Sc2Y (space group No. 164); DFT (r2SCAN); density of states within about 0.4 eV of the Fermi level 1.670 states/eV per atom
WMo3Se6Te2 (space group P-6m2), P substituting for Te, 1 in 6; r2SCAN+D3(BJ)-ATM (remark: doubtful: the moment doesn't fit the electron count, so bands are partly filled on this k-mesh); net spin moment of the cell 0.866 μB; largest spin moment on one atom 0.132 μB
Sr4RhAg (space group C2/c), (110) surface, 14.3 Å film; DFT (r2SCAN); surface energy 0.46 J/m²
V2Te (space group No. 129), Se-on-Te substitution, 1 out of 8; HSE06+D3(BJ); substitution energy -0.81 eV
Pd4Mg8Ca (space group No. 12), Ag-on-Pd substitution, 1 out of 8; r2SCAN+D3(BJ)-ATM; substitution energy 1.09 eV
Pd5PtAs (space group No. 123); PET-MAD-S 1.6 (machine-learned potential); volume 15.7 Å³ per atom
InCuLu (space group No. 189); hybrid DFT (HSE06) (remark: doubtful: it includes the strain energy of another functional's geometry); formation energy -0.46 eV per atom
MgAgGaSe3 (space group Cm), I substituting for Se (next to 1 Ag, 2 Ga and 1 Mg), 5.56% I; hybrid DFT (HSE06); calculated widest gap near the Fermi level 1.141 eV; calculated gap between filled and empty levels 0.000 eV
cubic GaN, Cu-on-Ga substitution, 1 out of 16; PBEsol+DMFT; largest lasting moment of a d shell in the paramagnet 0.591 μB; largest instantaneous moment of a d shell 0.944 μB
RbNiBr3 (space group P63/mmc), (10-10) surface, 18.8 Å film; WC (remark: not the ground state); calculated band gap 0.80 eV
Al10PtNiTi2 (space group No. 139); MS-PBEl (remark: doubtful: it includes the strain energy of another functional's geometry); formation energy -0.48 eV per atom
Tl2SeCl2Br4(101) surface (space group No. 87), slab thickness = 11.6 Å; DFT-PBEsol; electron affinity 4.72 eV
gupeiite (Fe3Si), Re-on-Fe substitution (next to 8 Fe), 1 out of 24; r2SCAN-L (remark: doubtful: the cell isn't fully relaxed); density of states within about 0.4 eV of the Fermi level 0.804 states/eV per atom; spin polarisation near the Fermi level 14.32 %; net spin moment of the cell 35.85 μB; largest spin moment on one atom 2.582 μB
MoTa2CN2 (space group No. 6); EV93; calculated band gap 0.00 eV
Ba4Au3Al (space group Pmm2), neutral Al-on-Au antisite (site 1 of 3), 32-atom cell, from the pure elements; MACE-MPA-0 (machine-learned potential); formation energy 1.20 eV
MnKRbF6 (space group No. 216); r2SCAN+rVV10 (remark: doubtful: it includes the strain energy of another functional's geometry); formation energy -3.03 eV per atom
Co8Ta3Ti (space group No. 115), Nb-on-Ta substitution (next to 12 Co and 4 Ta), 1 out of 6; DFT-PBEsol; density of states within about 0.4 eV of the Fermi level 1.411 states/eV per atom; spin polarisation near the Fermi level -10.07 %; net spin moment of the cell 4.666 μB; largest spin moment on one atom 0.343 μB
Ru2W (space group No. 15); DFT (r2SCAN); density of states within about 0.4 eV of the Fermi level 0.758 states/eV per atom
IrTiGe (space group No. 187); DFT (LDA); volume 14.4 Å³ per atom
AlZn3Sc2 (space group No. 194), neutral antisite Al on the Sc sublattice, relative to the pure elements, supercell of 36 atoms; hybrid DFT (HSE06) (remark: doubtful: it includes the strain energy of another functional's geometry); formation energy 0.98 eV
Bi2Sb2S3Te3, neutral S vacancy (next to 1 Bi and 2 Sb) in a sheet, 20-atom cell; DFT (r2SCAN); ionization potential 4.87 eV
CrMo4W4(100) surface (space group No. 69), slab thickness = 8.8 Å; hybrid DFT (HSE06) (remark: doubtful: it includes the strain energy of another functional's geometry); surface energy 3.50 J/m²
Pd4PtTa2 (space group No. 12); DFT (r2SCAN); lattice constant a 9.013 Å; lattice constant b 3.786 Å; lattice constant c 6.389 Å; density 15.06 g/cm³; mean distance to the nearest neighbour 2.720 Å; β of the conventional cell 96.19 °
SnGeSSe3 (space group No. 11); r2SCAN+D3(BJ)-ATM; calculated widest gap near the Fermi level 0.442 eV; calculated gap between filled and empty levels 0.442 eV